r²SCAN+rVV10 run on ordered Ta0.5Nb0.5WSe4 (Pmm2) (remark: doubtful: it includes the strain energy of another functional's geometry) finished: heat of formation = -0.76 eV per atom
PET-MAD-S 1.6 (machine-learned potential) run on Na3CuI4 (P-43m) finished: heat of formation = -1.20 eV per atom
PBE+D3(BJ) run on K2O (P-3) (remark: doubtful: it includes the strain energy of another functional's geometry) finished: heat of formation = -1.11 eV per atom; vs observed: K2O (cubic, Fm-3m): formation enthalpy -363 kJ/mol
TPSS run on NaYSeS (Cm) (remark: doubtful: it includes the strain energy of another functional's geometry) finished: heat of formation = -1.89 eV per atom